Task: estimate the MACE-MPA-0 (machine-learned potential) result for In₃Cu₄Co (P3m1).
Answer: heat of formation 0.34 eV atom⁻¹

Task: estimate the TM result for Rb3MnO4 (I-42m) (remark: doubtful: it includes the strain energy of another functional's geometry).
Answer: heat of formation -1.69 eV atom⁻¹

Q: What does AM05 give for Sn₆Ru₅Co (C2/m) (remark: doubtful: it includes the strain energy of another functional's geometry)?
A: The heat of formation is -0.01 eV atom⁻¹.

Task: estimate the SevenNet-l3i5 (machine-learned potential) result for ordered Tl₂Se₂.₅Te₀.₅ (I4/m).
Answer: heat of formation -0.24 eV atom⁻¹

Task: estimate the PBEsol result for GaZr₃C (Pm3̄m).
Answer: heat of formation -0.60 eV atom⁻¹

Q: What does MACE-MPA-0 (machine-learned potential) give for La6Sb3PSe2 (C2/m)?
A: The heat of formation is -1.59 eV atom⁻¹.

Task: estimate the r²SCAN+D3(BJ) result for AsS (P6₃mc).
Answer: heat of formation 0.41 eV atom⁻¹
In experiments on AsS (β, realgar), the formation enthalpy is -31 kJ/mol (298.15 K).

Q: What does r²SCAN+D3(BJ) give for ordered SnSe₁.₂₅Te₀.₇₅ (P3m1)?
A: The heat of formation is -0.10 eV atom⁻¹.